Computed values

formula, system, method, q_Hirshfeld(Hf) [e], "q_min (Hirshfeld, one NMe2 ligand) [e]", highest net Hirshfeld charge of any dimethylamide ligand [e], net Hirshfeld charge on the OiPr ligand [e], Hirshfeld spin population ρ_spin(Hf), lowest integrated Hirshfeld spin density on a dimethylamido (NMe2) ligand
gaseous Hf(NMe2)3(OiPr)⁺, "doublet, cation of: tris(dimethylamido)(isopropoxo)hafnium", ωB97X-D3(BJ), 0.77, -0.06, 0.40, -0.11, 0.00, 0.01